{"compound": "MoWPt4Ni3", "space_group": "Cm", "method": "rVV10", "remark": "doubtful: it includes the strain energy of another functional's geometry", "ΔE_mix vs. C2/m W2Pt4Ni3 and C2/m Mo2Pt4Ni3 [meV atom⁻¹]": -0.205}
{"compound": "zirconium iridium platinum silicide Zr2IrPtSi2", "space_group": "Pmn21", "system": "(100) facet, 3.9 Å thick", "method": "SCAN+rVV10", "remark": "doubtful: the average over energy may be far from the value at the Fermi level itself, and can even change the other way", "DOS within ~0.2 eV of E_F [states/eV per atom]": 0.787}
{"compound": "hafnium zirconium nitride HfZr6N7", "space_group": "I4/mmm", "system": "O on the N site (site 2 of 4), 7.14% O-doped", "method": "HLE17", "DOS within ~0.4 eV of E_F [states/eV per atom]": 0.369}
{"compound": "Ag5Cu4", "space_group": "P-3m1", "system": "(10-11) surface, 9.5 Å film", "method": "DFT (PBEsol)", "surface energy γ [J m-2]": 1.2}